Simulation summary

Calculations on Sc₂AlN₃ [C2/m] (under uniaxial strain of -1.5% in the [100] direction) with DFT-PBEsol yield a V/N of 10.2 Å³/atom.